{"compound": "α-CsHF2", "system": "V(H)^×, 32-site supercell", "method": "PBE0@PBE", "calculated HOMO-LUMO gap [eV]": 5.085, "net spin magnetization integrated over the cell [μ_B]": 1, "maximum local spin moment [μ_B]": 0.377}
{"compound": "ordered Cd0.5Hg0.5S", "space_group": "R3m, No. 160", "method": "PW91", "calculated HOMO-LUMO gap [eV]": 0.122}
{"compound": "2H-MoTe2", "space_group": "P63/mmc, No. 194", "system": "Te(Mo)^×, biaxially strained by -2% in the (0001) plane, cell of 24 atoms", "method": "rev-vdW-DF2", "calculated HOMO-LUMO gap [eV]": 0.000}
{"compound": "Sn3Si4Ge7", "space_group": "I-4m2, No. 119", "system": "V(Sn)^× (site 2 of 2), 28-site supercell", "method": "r²SCAN", "calculated HOMO-LUMO gap [eV]": 0.000}
{"compound": "ordered Sc0.5In0.5N", "space_group": "R-3m, No. 166", "system": "Ti(In), 7.69% Ti doping, in-plane biaxial strain of +1.6%, (0001) orientation (pseudocubic {111})", "method": "HSE", "calculated HOMO-LUMO gap [eV]": 1.271, "net spin magnetization integrated over the cell [μ_B]": 1, "maximum local spin moment [μ_B]": 0.678}
{"compound": "tetragonal AgInSe2", "system": "Pb(In), substituted fraction x = 1/8", "method": "DFT-LDA", "calculated HOMO-LUMO gap [eV]": 0.000}
{"compound": "Ta3VO10", "space_group": "Pm, No. 6", "system": "N(O) (site 10 of 10), 10% N-doped", "method": "HSE03", "calculated HOMO-LUMO gap [eV]": 0.000, "net spin magnetization integrated over the cell [μ_B]": 1, "maximum local spin moment [μ_B]": 0.649}
{"compound": "ordered Mg0.5Zn0.5O", "space_group": "P3m1, No. 156", "system": "Cu(Zn), substituted fraction x = 1/9", "method": "HSE", "calculated HOMO-LUMO gap [eV]": 2.772, "net spin magnetization integrated over the cell [μ_B]": 1, "maximum local spin moment [μ_B]": 0.789}